Simulation summary

VFeCoIn (space group F-43m) by PBEsol (remark: not the ground state) => ρ<sub>calc</sub> 9.040 g/cm³, mean nearest-neighbor separation 2.558 Å, unit cell dimension a 5.907 Å, average In-site bond length (8 nearest neighbors) 2.558 Å
GeMgNa<sub>2</sub>Te<sub>4</sub> (space group I-42m) by r²SCAN => ρ<sub>calc</sub> 4.505 g/cm³, mean nearest-neighbor separation 2.842 Å, unit cell dimension a 8.253 Å, c-axis length 7.071 Å, average Na-site bond length (10 nearest neighbors) 3.524 Å
ordered Ga<sub>0.875</sub>Al<sub>0.125</sub>S (space group P3m1) by r2SCAN+D3(BJ) => ρ<sub>calc</sub> 3.716 g/cm³, mean nearest-neighbor separation 2.323 Å, unit cell dimension a 3.576 Å, c-axis length 31.13 Å, average S-site bond length (3 nearest neighbors) 2.323 Å
CuTa<sub>2</sub>W<sub>2</sub> (space group I4/mmm) by r²SCAN => ρ<sub>calc</sub> 16.53 g/cm³, mean nearest-neighbor separation 2.717 Å, average distance between Cu and its 8 nearest neighbours 2.704 Å
Co<sub>4</sub>GaHf<sub>3</sub> (space group Im-3m) by r²SCAN => ρ<sub>calc</sub> 11.79 g/cm³, mean nearest-neighbor separation 2.679 Å, unit cell dimension a 6.188 Å, average distance between Ga and its 8 nearest neighbours 2.679 Å, average distance between Hf and its 8 nearest neighbours 2.679 Å
Ba<sub>2</sub>MgO<sub>6</sub>Se (space group Fm-3m) by r²SCAN => ρ<sub>calc</sub> 6.234 g/cm³, mean nearest-neighbor separation 2.062 Å, unit cell dimension a 7.963 Å, average Se-site bond length (6 nearest neighbors) 1.834 Å
ordered Al<sub>0.5</sub>Ga<sub>0.5</sub>P<sub>0.25</sub>As<sub>0.75</sub> (space group Pmm2) by r²SCAN => ρ<sub>calc</sub> 4.200 g/cm³, mean nearest-neighbor separation 2.426 Å, unit cell dimension a 3.975 Å, b-axis length 3.976 Å, c-axis length 11.23 Å, average Al-site bond length (4 nearest neighbors) 2.432 Å
Au<sub>4</sub>InLa (space group F-43m) by r²SCAN => ρ<sub>calc</sub> 13.57 g/cm³, mean nearest-neighbor separation 2.980 Å, unit cell dimension a 7.989 Å, average distance between Au and its 6 nearest neighbours 2.825 Å
RbZnSb (space group P-6m2) by HSE06 => ρ<sub>calc</sub> 4.391 g/cm³, mean nearest-neighbor separation 3.053 Å, unit cell dimension a 4.565 Å, c-axis length 5.710 Å, average Rb-site bond length (12 nearest neighbors) 3.886 Å
CaLiBi (space group I4/mmm) by r²SCAN => ρ<sub>calc</sub> 5.083 g/cm³, mean nearest-neighbor separation 3.126 Å, unit cell dimension a 4.500 Å, c-axis length 16.52 Å, average Li-site bond length (12 nearest neighbors) 3.294 Å
ordered In<sub>0.75</sub>Al<sub>0.25</sub>P<sub>0.5</sub>As<sub>0.5</sub> (space group Amm2) by r²SCAN => ρ<sub>calc</sub> 4.725 g/cm³, mean nearest-neighbor separation 2.498 Å, unit cell dimension a 4.159 Å, b-axis length 8.350 Å, c-axis length 11.80 Å, average Al-site bond length (4 nearest neighbors) 2.463 Å
GeTa (space group I4<sub>1</sub>md) by r²SCAN => ρ<sub>calc</sub> 11.83 g/cm³, mean nearest-neighbor separation 2.611 Å, unit cell dimension a 3.454 Å, c-axis length 11.94 Å, average Ge-site bond length (6 nearest neighbors) 2.636 Å